We ran DFT (PBEsol) on one Ti atom adsorbed on the Pt(111) slab with an applied equibiaxial tensile strain of 3% and found that its distance to the nearest Pt atom (at the easiest hop's saddle) is 2.26 Å, its height above the clean surface's outermost atom (at the easiest hop's saddle) is 1.52 Å, its Bader charge (at the easiest hop's saddle) is 1.35 e and its magnitude of its Hirshfeld spin moment (at the easiest hop's saddle) is 0.00 μB.